orthorhombic Ag3PSe4 (#31) by hybrid DFT (HSE06) => computed E_g 1.31 eV
rhombohedral Zr8Na2N9 (#166) by r²SCAN+rVV10 => computed E_g 0.00 eV